{"compound": "N(CH₃)₃ adlayer on the Ru(0001) surface", "system": "slab area 1.02 × 10⁻¹⁴ cm² per cell", "method": "optB88-vdW//rev-vdW-DF2", "remark": "at best metastable in rev-vdW-DF2", "average adsorption energy per adsorbate at a coverage of 3.9 nm⁻² (negative if bound) [eV]": -0.77}
{"compound": "an adlayer of CO on Pt(111)", "system": "1.29 nm² cell", "method": "r2SCAN+rVV10//rev-vdW-DF2", "average adsorption energy per adsorbate at a coverage of 13.2 nm⁻² (negative if bound) [eV]": -1.50, "average adsorption energy per adsorbate at a coverage of 14.8 nm⁻² (negative if bound) [eV]": -1.35}
{"compound": "(110) facet of NiAl, Al/Ni-terminated, with adsorbed AlF", "system": "slab area 0.94 × 10⁻¹⁴ cm² per cell", "method": "optB88-vdW//rev-vdW-DF2", "remark": "not checked against measurements; lies above a mixture of thinner and denser layers in rev-vdW-DF2", "average adsorption energy per adsorbate at a coverage of 4.3 nm⁻² (negative if bound) [eV]": -2.10, "average adsorption energy per adsorbate at a coverage of 6.4 nm⁻² (negative if bound) [eV]": -2.20, "average adsorption energy per adsorbate at a coverage of 11.7 nm⁻² (negative if bound) [eV]": -2.15}
{"compound": "1,3-CHD/Rh(111)", "system": "1.57 nm² cell, chd: 1,3-cyclohexadiene", "method": "RPBE//rev-vdW-DF2", "remark": "not checked against measurements; at best metastable in rev-vdW-DF2; a forced packing, past saturation", "average adsorption energy per adsorbate at a coverage of 4.5 nm⁻² (negative if bound) [eV]": 1.24}
{"compound": "adlayer of chd on Ru/Si-terminated CsCl-type RuSi(110)", "system": "1.7 nm² cell, chd: 1,3-cyclohexadiene", "method": "rev-vdW-DF2", "remark": "not checked against measurements; at best metastable in rev-vdW-DF2; a forced packing, past saturation", "average adsorption energy per adsorbate at a coverage of 4.1 nm⁻² (negative if bound) [eV]": -0.27}
{"compound": "C₂H₄ adsorbed on IrSi(011) with Si termination (axes b < a < c)", "system": "slab area 1.57 × 10⁻¹⁴ cm² per cell", "method": "optB88-vdW//rev-vdW-DF2", "remark": "not checked against measurements; lies above a mixture of thinner and denser layers in rev-vdW-DF2", "average adsorption energy per adsorbate at a coverage of 1.9 nm⁻² (negative if bound) [eV]": -1.13, "average adsorption energy per adsorbate at a coverage of 2.5 nm⁻² (negative if bound) [eV]": -1.16, "average adsorption energy per adsorbate at a coverage of 3.8 nm⁻² (negative if bound) [eV]": -1.15}
{"compound": "CH₃ adlayer on Si-terminated CoSi₂(111)", "system": "slab area 1.12 × 10⁻¹⁴ cm² per cell", "method": "rev-vdW-DF2", "remark": "not checked against measurements", "average adsorption energy per adsorbate at a coverage of 0.9 nm⁻² (negative if bound) [eV]": -2.35}
{"compound": "NH₃ adlayer on Si-terminated C54-TiSi₂(111)", "system": "slab area 1.36 × 10⁻¹⁴ cm² per cell", "method": "r2SCAN+rVV10//rev-vdW-DF2", "remark": "not checked against measurements; the surface itself rearranges; at best metastable in rev-vdW-DF2; a forced packing, past saturation", "average adsorption energy per adsorbate at a coverage of 5.1 nm⁻² (negative if bound) [eV]": -0.28}
{"compound": "NO adlayer on the Mo(110) surface", "system": "slab area 1.12 × 10⁻¹⁴ cm² per cell", "method": "r2SCAN+rVV10//rev-vdW-DF2", "average adsorption energy per adsorbate at a coverage of 0.9 nm⁻² (negative if bound) [eV]": -3.96, "average adsorption energy per adsorbate at a coverage of 3.6 nm⁻² (negative if bound) [eV]": -4.05, "average adsorption energy per adsorbate at a coverage of 5.3 nm⁻² (negative if bound) [eV]": -3.86, "average adsorption energy per adsorbate at a coverage of 7.1 nm⁻² (negative if bound) [eV]": -3.62, "average adsorption energy per adsorbate at a coverage of 8.9 nm⁻² (negative if bound) [eV]": -3.24, "average adsorption energy per adsorbate at a coverage of 10.7 nm⁻² (negative if bound) [eV]": -2.99}
{"compound": "an adlayer of AlCl on Cu(111)", "system": "0.9 nm² cell", "method": "RPBE//rev-vdW-DF2", "remark": "not checked against measurements; the surface itself rearranges; at best metastable in rev-vdW-DF2", "average adsorption energy per adsorbate at a coverage of 13.3 nm⁻² (negative if bound) [eV]": -1.09}
{"compound": "(100) facet of HfN, Hf/N-terminated, with adsorbed CH₃", "system": "slab area 1.03 × 10⁻¹⁴ cm² per cell", "method": "RPBE//rev-vdW-DF2", "remark": "not checked against measurements; the surface itself rearranges; a forced packing, past saturation; the program warned about an electronic state", "average adsorption energy per adsorbate at a coverage of 12.7 nm⁻² (negative if bound) [eV]": -0.68}
{"compound": "1,3-CHD/Ir(111)", "system": "1.61 nm² cell, chd: 1,3-cyclohexadiene", "method": "r2SCAN+rVV10//rev-vdW-DF2", "remark": "not checked against measurements", "average adsorption energy per adsorbate at a coverage of 0.6 nm⁻² (negative if bound) [eV]": -3.01, "average adsorption energy per adsorbate at a coverage of 1.2 nm⁻² (negative if bound) [eV]": -2.93, "average adsorption energy per adsorbate at a coverage of 1.9 nm⁻² (negative if bound) [eV]": -2.84, "average adsorption energy per adsorbate at a coverage of 2.5 nm⁻² (negative if bound) [eV]": -2.78}
{"compound": "PF₃ adlayer on the Ni(111) surface", "system": "slab area 0.85 × 10⁻¹⁴ cm² per cell", "method": "r2SCAN+rVV10//rev-vdW-DF2", "remark": "not checked against measurements; at best metastable in rev-vdW-DF2; a forced packing, past saturation", "average adsorption energy per adsorbate at a coverage of 7.1 nm⁻² (negative if bound) [eV]": -0.67}
{"compound": "CO overlayer on tetragonal MoSi₂(112) with Si termination", "system": "slab area 1.24 × 10⁻¹⁴ cm² per cell", "method": "RPBE//rev-vdW-DF2", "remark": "not checked against measurements; at best metastable in rev-vdW-DF2; lies above a mixture of thinner and denser layers in rev-vdW-DF2", "average adsorption energy per adsorbate at a coverage of 12.9 nm⁻² (negative if bound) [eV]": 0.20}
{"compound": "CO adlayer on the Co(0001) surface", "system": "slab area 0.85 × 10⁻¹⁴ cm² per cell", "method": "r2SCAN+rVV10//rev-vdW-DF2", "remark": "not checked against measurements; its magnetic state may differ from rev-vdW-DF2's", "average adsorption energy per adsorbate at a coverage of 4.7 nm⁻² (negative if bound) [eV]": -1.78, "average adsorption energy per adsorbate at a coverage of 7.1 nm⁻² (negative if bound) [eV]": -1.74, "average adsorption energy per adsorbate at a coverage of 9.4 nm⁻² (negative if bound) [eV]": -1.75, "average adsorption energy per adsorbate at a coverage of 10.6 nm⁻² (negative if bound) [eV]": -1.63, "average adsorption energy per adsorbate at a coverage of 11.8 nm⁻² (negative if bound) [eV]": -1.57, "average adsorption energy per adsorbate at a coverage of 14.1 nm⁻² (negative if bound) [eV]": -1.42}
{"compound": "CO* adlayer on Sc–Si-terminated ScSi(010) (axis lengths c < a < b)", "system": "slab area 1.16 × 10⁻¹⁴ cm² per cell", "method": "optB88-vdW//rev-vdW-DF2", "remark": "not checked against measurements; the surface itself rearranges; at best metastable in rev-vdW-DF2; the program warned about an electronic state; may be far too high, as forms that rebuild the surface were set aside", "average adsorption energy per adsorbate at a coverage of 14.6 nm⁻² (negative if bound) [eV]": -0.89}